According to HISS, the Ti₂MoFe (110) surface (No. 123) (8.5 Å thick layer) has a density of states within about 0.2 eV of the Fermi level of 0.692 states/eV per atom.
According to PBEsol, a Sn-for-Ge substitution (site 1 of 2) in Si₄CGe₃ (No. 115) (site fraction 1/12) has a substitution energy of 0.96 eV.
According to r2SCAN, the (100) surface of Cd4ZnS4Te (I-4m2) (6.2 Å film) has a calculated smallest direct gap of 1.444 eV.
At the vdW-DF2 level, Cs₄CrS₄ (No. 121) shows a net magnetic moment of 0.22 μB/atom.
At the vdW-DF-C09 level, Sr₂CuS₂O (No. 71) shows a calculated band gap of 0.00 eV.
According to r2SCAN, CuMnGaSeS₂ (No. 1) (remark: not the ground state; doubtful: it includes the strain energy of another functional's geometry) has an energy of mixing from CuMnGaS3 and CuMnGaSe3 in the Cm structure of 0.815 meV/atom.
At the DD-RSH-CAM level, InGa₅S₆ (No. 156) shows a calculated widest gap near the Fermi level of 2.487 eV and a calculated gap between filled and empty levels of 2.487 eV.
At the r2SCAN level, Ag substituting for Hg in CdHgZnS3 (P21) (1 in 6) shows a lattice constant a of 6.983 Å, a lattice constant b of 6.596 Å, a lattice constant c of 6.991 Å, a mean distance from the doped site to its 4 nearest neighbours of 2.525 Å and a change in volume per atom of -0.704 %.
At the optB88-vdW level, neutral antisite Ag on the Pt sublattice in Pt₄Ag₅ (No. 139) (Ag-rich limit, 27-atom supercell) (remark: doubtful: it includes the strain energy of another functional's geometry) shows a formation energy of -0.07 eV.
At the PBEsol level, a neutral B interstitial in Au3In4 (C2/m) (28-atom cell, Au-rich) shows a formation energy of 2.57 eV.
At the r2SCAN+D3(BJ) level, a 2D sheet of InGaSSe (No. 8) (1 monolayer) shows a formation energy of -0.57 eV/atom.
According to PBEsol, SnGe3C2 (P3m1) (remark: without LO-TO splitting) has a highest zone-center phonon frequency of 644 cm-1.
At the r2SCAN+rVV10 level, the MoIr₂Co (100) surface (No. 139) (5.7 Å thick layer) shows a net magnetic moment of 0.57 μB/atom.
According to HSE06, a neutral Cs vacancy in Cs2ZnF5 (P4/mmm) (32-atom cell) (remark: doubtful: the average over energy may be far from the value at the Fermi level itself, and can even change the other way) has a density of states within about 0.4 eV of the Fermi level of 0.432 states/eV per atom.
At the r2SCAN+SOC level, the Pd₂AuSn₄ (10-11) surface (No. 166) (11.2 Å thick layer) shows a density of states within about 0.2 eV of the Fermi level of 0.309 states/eV per atom.
According to EV93, P substituting for Se in Cd2SSe (P-4m2) (1 in 8) has a calculated widest gap near the Fermi level of 1.268 eV and a calculated gap between filled and empty levels of 0.000 eV.